Formula	System	Theory	Remark	Result
Cs adatom on free-standing single-layer 1T-PtSe₂ with a V_Pt monovacancy	where it lands from above	r²SCAN+rVV10	this method missed its lab check	height above the sheet's mid-plane 4.07 Å
single Cs atom on free-standing monolayer 1H-MoSe₂ with one Se of the top layer substituted by O	where it lands from below	r²SCAN+rVV10	this method missed its lab check	height above the sheet's mid-plane -4.59 Å
Re/1T-PtS₂ monolayer with one upper-face S monovacancy (one Re atom, no substrate)	at the transition state for passing through	r²SCAN+rVV10	the saddle is unconfirmed	height above the sheet's mid-plane -3.31 Å; Bader charge of Re 0.52 e; Hirshfeld moment of Re 3.50 μB; net spin moment 3 μB; shortest Re-S distance 2.12 Å; deformation energy of the sheet 0.06 eV
one V atom on free-standing monolayer 1H-WS2 with a vacancy of one W and three of its S neighbours (cut from the upper face)	where it lands from above	r²SCAN+rVV10	this method missed its lab check	height above the sheet's mid-plane -0.19 Å